First-principles data

1. cyclo[C(CH$_{2}$CH$_{3}$)(SiI)CHCHCHCH] adsorbate on the Ru/Si-terminated (110) facet of RuSi (CsCl type): rev-vdW-DF2 Bader net charge Q$_{ads}$ -0.07 e, adsorption-induced work function change at a coverage of one adsorbate per 0.97 nm² -0.65 eV, top harmonic vibrational frequency of the adsorbed species 3088 1/cm
2. (110)Si/SiO$_{2}$ structure, Si atom (bonded to 4 Si at 2.34 to 2.39 Å; 0.9 Å into the Si from the interface) in a stack: HSE06 ΔSCF (remark: atoms' shifts narrowly missed their lab check; one small model of the interface; the frozen core made Si's shifts 12% too large in test molecules) silicon 2p binding energy minus its average over the interior of the Si layer -0.20 eV
3. one Rh atom on free-standing monolayer 1H-MoTe2 with O in place of one Te of the upper face, where it lands from below: r2SCAN+rVV10 (remark: this method missed its lab check) height relative to the layer mid-plane (negative below) -2.91 angstrom
4. scission of surface-bound W(OH)Cl$_{4}$ into surface-bound WCl$_{4}$ and OH on W(110): optB88-vdW//rev-vdW-DF2 (remark: this method puts whole depositions too far uphill) reaction energy with each species adsorbed separately -0.47 eV
5. clean Ru(0001) surface, reaction HfCp(NMe2)3 → C11H22HfN3* + H* (by C-H scission; HfCp(NMe2)3 = (cyclopentadienyl)tris(dimethylamido)hafnium) at a full inhibitor layer of trimethylamine (bound by NMe3 → C3H8N* + ½ H2; 3.2 per nm²), 1.57 nm² cell: r2SCAN+rVV10 (remark: not checked against measurements; an unconfirmed saddle; the inhibitors move aside, over an unknown barrier) transition-state energy referenced to the reactants at infinite separation 0.58 eV, ΔE‡ (from the adsorbed state) 1.46 eV, E$_{TS}$(inhibited) − E$_{TS}$(uninhibited), each at its best site 3.63 eV
6. random zinc-blende Ga0.5Al0.5Sb alloy: DFT-r2SCAN lattice parameter (a) 6.157 angstrom, average Al-Sb nearest-neighbor distance 2.672 angstrom, average Ga-Sb nearest-neighbor distance 2.660 angstrom
7. 3C-SiC, N at an interstitial site (N$_{i}$), neutral, 1 unpaired electron: r2SCAN + T-matrix and Boltzmann transport (remark: this method missed its lab check; leaves out scattering by the defect's spin or reorientation; may not be converged in the phonon mesh) lattice thermal conductivity κ$_{L}$ (300 K, 1e17 defects/cm³) 504 W/(m·K), κ$_{lat}$(300 K) at a defect concentration of 1×10¹⁸ cm⁻³ 491 W/(m·K), phonon contribution to the thermal conductivity at 300 K with 1 × 10¹⁹ defects per cm³ 416 W/(m·K), lattice thermal conductivity at 300 K for a defect concentration of 1 × 10²⁰ cm⁻³ 247 W/(m·K), lattice thermal conductivity (LTC) with 1 × 10^21 defects/cm^3 at T = 300 K 110 W/(m·K)
8. m-Hf$_{0.5}$Zr$_{0.5}$O$_{2}$ (space group P21/c) with substitutional Al at 6.25% and Y at 6.25% of cation sites plus charge-compensating vacancies at 3.12% of O sites, stress-free, one quasi-random Hf14Zr14Al2Y2O62 cell: r2SCAN+rVV10 (remark: not checked against measurements) K$_{VRH}$ 174 GPa, polycrystalline shear modulus in the Hill approximation 88 GPa
9. clean TiN(100), F atom (bonded to C; one of 6 alike) of intact adsorbed hexafluoroacetylacetone (enol), coverage 0.86 per nm²: RPBE ΔSCF on r2SCAN+rVV10 geometries (remark: not checked against measurements; at best metastable, as a reacted form is lower) core-level F 1s binding-energy shift (relative to F bonded to C in gaseous Hhfac, 1.34 Å from its heavy neighbour, after adding the adsorbate-free surface's work function) -3.71 eV
10. dissociative electron ionisation of an isolated HfF$_{3}$(NH$_{3}$) molecule into HfF$_{2}$(NH$_{3}$)⁺, atomic fluorine and 2 outgoing electrons: r2SCAN-D4//ωB97X-D3(BJ) (remark: not checked against measurements) 0 K thermochemical threshold energy 12.69 eV
11. a-Al$_{2}$O$_{3}$ (7.2 OH/nm²), reaction [C8H17S]* + MoCl5 → Cl* + [C8H17S]MoCl4 at a full inhibitor layer of 1-octanethiol (bound by OctSH + OH* → C8H17S* + H2O; 4.5 per nm²), less one molecule per cell,, 1.11 nm² cell: rev-vdW-DF2//r2SCAN+rVV10 (remark: not checked against measurements; from a constrained structure, not a true saddle; one patch of a glass that a learned potential made; the slab has a lower form; the true top may be higher) transition-state energy referenced to the reactants at infinite separation -0.54 eV, ΔE‡ (from the adsorbed state) 0.57 eV
12. P21/c HfO$_{2}$ with 6.25% of the cations replaced by Er, charge-balanced by O vacancies at 1.56% site concentration, clamped to the polar phase's (111) plane at +2% biaxial strain, in its own lowest orientation, one quasi-random Hf30Er2O63 cell: DFT-r2SCAN (remark: not checked against measurements) average clamped static dielectric constant 18.2, static ε$_{zz}$ at fixed strain, z along the film normal, the long axis at about 55° and the twofold axis at about 55° to z, and z within the obtuse angle 18.9, mean high-frequency relative permittivity 4.61, minimum principal static dielectric constant (clamped, constant strain) 15.3, intermediate principal value of the clamped static dielectric tensor 19.4, largest principal static ε$_{r}$ at constant strain 20.0
13. gaseous Zr(NMe2)3(dmae), dmae: 2-dimethylaminoethoxo: PBE0-D3(BJ) molecular dipole 3.61 D, HOMO energy, E$_{HOMO}$ -5.24 eV, theoretical HOMO-LUMO energy gap 4.89 eV, ZPVE 1020.3 kJ/mol, standard absolute molar entropy, 298 K 664 J/(mol K), calculated harmonic wavenumber of the strongest IR absorption band 2947 1/cm
14. clean Mo(110) surface, B atom (bonded to 3 Cl, and to 3 Mo of the surface) of intact adsorbed BCl3, coverage 0.89 per nm²: r2SCAN ΔSCF on r2SCAN+rVV10 geometries (remark: its lab check passed, but had no case like this; at best metastable, as a reacted form is lower) B 1s core-electron binding energy (CEBE) from E$_{F}$ on a scale anchored to one measured line 191.70 eV
15. glassy InGaZnO$_{4}$, reaction Zn-O + HF → Zn-F + H-O of one molecule with one Zn-O bond, at one 2.05 Å bond picked for a low transition state, with the attacked Zn bonded to 4 O, and the leaving O to 2 Ga and 2 Zn at angles of 99°, 113° and 126° to the bond: rev-vdW-DF2 on r2SCAN+rVV10 geometries (remark: the same calculation in r2SCAN+rVV10 missed its lab check on reaction energies; a learned potential made the glass; other bonds change too; the search is unsure in glasses with a metal; the molecule falls apart with no barrier) energy of reaction from the separated gas molecule and glass, negative when energetically favored -0.37 eV
16. gas-phase reaction GaH2Br → GaH + HBr: transition-state theory on ωB97M-V//PBE0-D3(BJ) (remark: not checked against measurements) log10 k∞ (s⁻¹) at 200 °C -10.3, log10 k∞ (s⁻¹) at 300 °C -6.1, log10 k∞ (s⁻¹) at 400 °C -3.1